Simulation summary

With DFT-HSE06, we obtain for Fe substituting for La (Fe_La) in hexagonal La2O3 (M_tot = 6 μ_B at q = +3, M_tot = 7 μ_B at q = +2, metastable state at q = +3) (remark: the same atoms are lower as another defect; may be a broken-symmetry spin state; the host itself traps this carrier about as well) a charge-state transition level (+3/+2) referenced to the VBM of 0.45 eV and a charge-state transition level (+3/+2) under the CBM of 4.79 eV. Calculations on one He atom in amorphous Na2Si2O5 (at one cell's lowest site, centred 2.31 Å from the nearest atom of the undisturbed glass, closest contact He to Na 2.35 Å, at rest) with r²SCAN+rVV10 (remark: a learned potential made the glass) yield a highest harmonic frequency from the guest-only partial Hessian of 240 cm^-1, a 2nd highest harmonic frequency of the guest (host atoms fixed) of 180 cm^-1 and a 3rd largest harmonic wavenumber of the guest species with the host immobilized of 90 cm^-1. With PW6B95-D3(BJ)//ωB97X-D3(BJ), we obtain for the post-reactive complex in the gas-phase reaction of TiH2Br2 with H2 to give TiH3Br and HBr (spin-zero state) (remark: not checked against measurements) a ΔH(298 K) relative to separated reactants of 170.0 kJ mol⁻¹. Calculations on an O atom (bonded to 1 In and 2 Ga at 1.82 to 2.17 Å) in amorphous In-Ga-Zn oxide (In:Ga:Zn = 2:3:1) (defect-free, quenched sample 6) with LAK on r²SCAN geometries (remark: such values missed their lab check; a learned potential made the glass) yield a ¹⁷O quadrupolar coupling constant C_Q of 4.71 MHz. With DFT-r2SCAN, we obtain for GaN (wurtzite), Gd content 33.3% of cation sites ((0001) epitaxial film, biaxial strain of +2%, alloy modelled by one Ga32Gd16N48 SQS, spatially uniform P reversal passing through hexagonal BN-like layers) (remark: the same calculation in r2SCAN+rVV10 missed its lab check; real films switch at far lower fields) an intrinsic switching field from the maximum slope of the energy path, forward of 25.5 MV/cm and a backward-switching intrinsic E_c, from the steepest gradient of the energy–polarization path of 26.1 MV/cm. Calculations on NH3-promoted Si–O hydrolysis in water of Si(CH3)2(OH)-OSiH3 (a cluster model of low-k organosilicate glass) (3 additional explicit water molecules, 1 M etchant, associative mechanism) with ωB97M-V/SMD//B3LYP-D4 (remark: this method missed its lab check; the change with temperature is unreliable) yield a Δ‡G at 80 °C (greatest increase from the reactants or any preceding local minimum) of 95.8 kJ mol⁻¹ and a lg(k/s⁻¹) per bond from Eyring theory at 80 °C and c(etchant) = 1 mol/L of -1.3. With PBEsol ΔSCF on r²SCAN+rVV10 geometries, we obtain for a surface Co atom (bonded to 7 Si, and to I and Ti of the adsorbate; 0.4 Å below the adsorbate-free surface's top heavy atom; one of 2 alike) beside reacted TiI4 (split into I3Ti (on Co and Si) and I (on Co and Si)) on (111)-oriented CoSi2 with a bare surface ending in the atomic planes Si, Co, Si (adsorbed at a surface density of 0.91 × 10¹⁴ per cm²) (remark: its lab check passed, but had no case like this; its calibration, in a metal, may not carry over; other products may be lower) a BE(Co 2p3/2) relative to the Fermi edge with single-line experimental calibration of 778.49 eV. With G0W0@ωB97X-D3(BJ)//ωB97X-D3(BJ), we obtain for gaseous Mo(NtBu)(NH2) (name: amido(tert-butylimido)molybdenum) (remark: not checked against measurements) a binding energy of occupied level 13 counted down from the HOMO, degenerate levels counted once of 13.1 eV, a binding energy of occupied level 14 counted down from the HOMO, degenerate levels counted once of 13.3 eV, a binding energy of occupied level 15 counted down from the HOMO, degenerate levels counted once of 13.8 eV, a binding energy of occupied level 16 counted down from the HOMO, degenerate levels counted once of 15.1 eV, a binding energy of occupied level 17 counted down from the HOMO, degenerate levels counted once of 15.3 eV and a binding energy of occupied level 18 counted down from the HOMO, degenerate levels counted once of 15.4 eV. With DFT-HSE06, we obtain for the Si-H pair (Si_N–H_i) in beta-Si3N4 (N site type: 3 × Si at mean 1.74 Å, spin polarization 1 μB at q = -1 and 0 μB at q = -2, metastable minimum used for q = -1) (remark: one charge is never the lowest (negative U); the pair isn't bound at some charges) a mass-weighted lattice relaxation ΔQ between the -1 and -2 charge states of 2.31 amu^½ Å and a largest atomic displacement between the -1 and -2 charge states of 0.39 Å. With r²SCAN-D4//ωB97X-D3(BJ), we obtain for the gas-phase ligand exchange Ru(CH3)Cp(CO)2 + GeH4 → RuHCp(CO)2 + GeH3CH3 (remark: not checked against measurements) a heat of reaction ΔH at 298 K of -53.7 kJ mol⁻¹. Calculations on an ordered monolayer of the carboxylic acid C12H25NO2 (R-COOH → RCOO* + H*, R = 11-aminoundecyl, H* on a surface anion) on bare rutile TiO2(110) (3.49 molecules per nm², 2 per cell) with r²SCAN+rVV10 on rev-vdW-DF2 geometries (remark: not checked against measurements; sensitive to the slab's thickness; protons moved, so the layer isn't quite the equation's product) yield an energy change per molecule on reaction of the gas with the uncoated surface (negative if energy is released) of -2.79 eV. Calculations on the HF2⁻-induced splitting of the Ti–O bond in a water-solvated titanium silicate cluster (Ti(OSiH3)2(OH)-OSiH3) (3 extra explicit H2O, [etchant] = 1 M, incoming ligand coordinates to the metal first) with ωB97M-V/C-PCM//B3LYP-D4 (remark: this method missed its lab check; rough, as its top isn't a saddle; the metal has fewer neighbors than in many solids, so may react far more easily than its film; the metal may hold too few waters; ωB97M-V's barriers on metals are below measured ones; forms with a further bridge, which can be much lower, were left out) yield a Δ‡G at 25 °C (greatest increase from the reactants or any preceding local minimum) of 47.2 kJ mol⁻¹ and a lg(k/s⁻¹) per bond from Eyring theory at 25 °C and c(etchant) = 1 mol/L of 4.5.